When V_O with added H near the a-SiO2/a-InGaZnO4 interface (model 2) (3.2 Å into the amorphous InGaZnO4 from interface 1) is calculated with HISS (remark: one site in one model; one charge is only metastable; the passivant doesn't stay bonded at the defect; includes a wider rearrangement of the stack; an unsure charge correction; the same calculation in HSE06 missed its lab check), the Et − Ev (+3/+2), a-InGaZnO4 is 4.61 eV.
When H_i point defect near the interface of a-Al2O3 on a-InGaZnO4 (5.2 Å into the amorphous Al2O3 from interface 2, bonded to 1 O at charge +1, bonded to 3 Al at charge -1) is calculated with HISS (remark: one site in one model; a metastable level in HSE06; its depth differs with its charge; the same calculation in HSE06 missed its lab check), the Et − Ev (0/-1), a-InGaZnO4 is 2.70 eV.